First-principles data

Calculations on BaPtAl2 [R-3m] with r²SCAN yield a total DOS at the Fermi energy calculated with SOC of 0.54 per eV per atom.
With r²SCAN, we obtain for orthorhombic LaCoSn2 [Pnma, No. 62] a total DOS at the Fermi energy calculated with SOC of 0.24 per eV per atom.
Calculations on LuIn2Sn [P4/mmm] with r²SCAN yield a total DOS at the Fermi energy calculated with SOC of 0.44 per eV per atom.
With r²SCAN, we obtain for orthorhombic Sc2HfPt3Ge3 [Amm2, No. 38] a total DOS at the Fermi energy calculated with SOC of 0.58 per eV per atom.
With r²SCAN, we obtain for orthorhombic La3Pt2Sn3 [Cmcm, No. 63] a total DOS at the Fermi energy calculated with SOC of 0.33 per eV per atom.
With r²SCAN+rVV10, we obtain for Ce6PaS12 [R-3] a total DOS at the Fermi energy calculated with SOC of 1.05 per eV per atom.
With r²SCAN, we obtain for MgNiRuSn [F-43m] a total DOS at the Fermi energy calculated with SOC of 0.47 per eV per atom.
Calculations on La3Ga2Sn2 [Immm] with r²SCAN yield a total DOS at the Fermi energy calculated with SOC of 0.48 per eV per atom.